{"compound": "GdMoN₃", "space_group": "C2/c", "system": "155Gd nuclear gamma resonance (NGR) spectrum", "method": "DFT (r2SCAN)", "⟨δ⟩ relative to the SmPd₃ source [mm/s]": 0.54}
{"compound": "BaScPd", "space_group": "P4/nmm", "method": "DFT (r2SCAN)", "optical dielectric constant (real part, 633 nm)": -6.5, "imaginary relative permittivity (2nk) at 633 nm": 11}
{"compound": "Zr₂TiPt₄Sb₄", "space_group": "I4̄2m", "method": "DFT (r2SCAN)", "4d-projected electron count per Zr site in the occupied bands": 3.0, "mean energy of the filled zirconium 4d states measured from the valence band edge [eV]": -2.76, "3d-projected electron count per Ti site in the occupied bands": 2.8, "mean energy of the filled titanium 3d states measured from the valence band edge [eV]": -2.04, "5d-projected electron count per Pt site in the occupied bands": 8.9, "mean energy of the filled platinum 5d states measured from the valence band edge [eV]": -3.98}
{"compound": "Sc₂AuGa", "space_group": "P4/mmm", "method": "DFT (r2SCAN)", "Sc–Au nearest-neighbor distance [Å]": 2.92, "Sc–Ga nearest-neighbor distance [Å]": 2.92}
{"compound": "LaZn2Si2", "space_group": "P4/mmm", "method": "DFT (r2SCAN)", "imaginary part of the dielectric constant due to interband transitions at 3 eV": 19, "imaginary part of the dielectric constant due to interband transitions at 5 eV": 9.4}
{"compound": "Ca₂In₆Sn", "space_group": "P3̄m1", "method": "DFT (r2SCAN)", "σ_abs/V for a small spherical nanoparticle in water at λ = 400–700 nm [μm²/μm³]": 12, "σ_abs/V for a small spherical nanoparticle in water at λ = 700–1350 nm [μm²/μm³]": 2.9}
{"compound": "YPa₂S₃", "space_group": "I4/mmm", "method": "DFT (r2SCAN)", "m(Pa) [μB]": 0.18}
{"compound": "Rb₃VO(CO₃)(O₂)₂", "space_group": "Cm", "method": "DFT (r2SCAN)", "EFG Vzz (V) [×10²¹ V/m²]": 4.85, "EFG asymmetry parameter η at the V site": 0.52, "absolute value of the nuclear quadrupole coupling constant of vanadium [MHz]": 6.10, "highest nuclear quadrupole resonance frequency of vanadium [MHz]": 1.27, "EFG Vzz (C) [×10²¹ V/m²]": 2.84, "EFG asymmetry parameter η at the C site": 0.43}
{"compound": "Pu₂H₄Se", "space_group": "R3̄m", "method": "DFT (r2SCAN)", "V/N [Å^3/atom]": 13}
{"compound": "Mn3CAs", "space_group": "Cmcm", "method": "DFT (r2SCAN)", "bulk modulus B [GPa]": 95}
{"compound": "CaCr(PO₄)₂", "space_group": "P3̄", "method": "r2SCAN+U", "saturation magnetic polarisation Js [T]": 0.17}
{"compound": "henmilite (Ca₂Cu[B(OH)₄]₂(OH)₄)", "method": "DFT (r2SCAN)", "elastic stiffness constant C24 [GPa]": -10.5, "elastic stiffness constant C25 [GPa]": -3.5, "elastic stiffness constant C26 [GPa]": 2.1, "elastic stiffness constant C34 [GPa]": 2.5, "elastic stiffness constant C35 [GPa]": 1.7, "elastic stiffness constant C36 [GPa]": 1.4}
{"compound": "Mo9O25", "space_group": "Pc", "method": "r2SCAN+U", "electron effective mass for density of states calculations [m_e]": 4.1, "NC (300 K) [per cm³]": 2.1e+20, "energy separation to the next conduction band of the same spin [eV]": 0.00, "effective mass of holes [m_e]": 1.3, "mdh* [m_e]": 3.2, "Nv at 300 K [per cm³]": 1.5e+20}
{"compound": "TiNbC₂", "space_group": "R3̄m", "method": "DFT (r2SCAN)", "reflectivity for light of wavelength 450 nm [%]": 43, "reflectivity for light of wavelength 550 nm [%]": 35, "reflectivity for light of wavelength 633 nm [%]": 33, "reflectivity for light of wavelength 650 nm [%]": 34}
{"compound": "KNa₂AlP₂", "space_group": "Ibam", "method": "hybrid DFT (HSE06)", "calculated min. direct gap [eV]": 1.93, "calculated band gap with SOC [eV]": 1.81}
{"compound": "Ca₃In₂Ga₂", "space_group": "C2/m", "method": "DFT (r2SCAN)", "imaginary part of the dielectric constant due to interband transitions at 3 eV": 8.3, "imaginary part of the dielectric constant due to interband transitions at 5 eV": 6.1}